{"formula": "wurtzite gallium(III) nitride", "sg": "P63mc, no. 186", "case": "As_N-Cd_Ga pair, charge 0, spin 1/2, about Cs symmetry, nucleus: As with 3 Ga at 2.27 to 2.28 Å and 1 Cd at 2.47 Å, part of the defect and with the most spin", "xc": "r²SCAN on HSE06 geometries", "CQ(⁷⁵As) [MHz]": 204, "integrated spin magnetization in the atom's Voronoi volume [electrons]": 0.454}
{"formula": "zinc-blende gallium(III) arsenide", "case": "Mg_Ga-V_As pair, charge +1, spin 1/2, about C3v symmetry, nucleus: As with 4 Ga at 2.43 to 2.49 Å, 2.43 Å from the atom with the most spin, mean of 3 alike", "xc": "DD-PBE0 on HSE06 geometries", "remark": "this charge is never the stable one; not fully relaxed", "CQ(⁷⁵As) [MHz]": 36.0, "integrated spin magnetization in the atom's Voronoi volume [electrons]": 0.016}
{"formula": "rutile GeO2", "sg": "P42/mnm", "case": "As on Ge's site next to a vacancy of O, charge 0, spin 1/2, about Cs symmetry, nucleus: As with 5 O at 1.90 to 2.00 Å, part of the defect, 2.79 Å from the atom with the most spin", "xc": "hybrid DFT (HSE06)", "remark": "this charge is never the stable one", "CQ(⁷⁵As) [MHz]": -113, "EFG asymmetry (Vxx − Vyy)/Vzz": 0.38, "integrated spin magnetization in the atom's Voronoi volume [electrons]": 0.079, "local s-channel spin population (PAW-sphere projection) [electrons]": 0.089, "l = 1 component of the spin population in the atom's PAW sphere [electrons]": -0.009}